* Fm-3m CaO(100) on P-3m1 CaMg2N2(10-11), fit 2: r2SCAN+rVV10 work of separation 1.20 J/m2, d_min (film–substrate) 2.00 Å, dipole-induced potential shift at the interface -0.375 eV
* F-43m CuBr(110) on F-43m GaAs(110): r2SCAN+rVV10 work of separation 0.911 J/m2, d_min (film–substrate) 2.29 Å, dipole-induced potential shift at the interface 0.134 eV
* InF₃(011̄2) (R3̄c)/Ga₂AsP(100) (P4̄m2) [zincblende (110)] stack: r2SCAN+rVV10 work of separation 0.823 J/m2, d_min (film–substrate) 1.90 Å, dipole-induced potential shift at the interface 0.224 eV
* As₂O₅(100) (P2₁2₁2₁)/Mg₃NF₃(100) (Pm3̄m) stack: r2SCAN+rVV10 work of separation 1.38 J/m2, d_min (film–substrate) 1.59 Å, dipole-induced potential shift at the interface 1.06 eV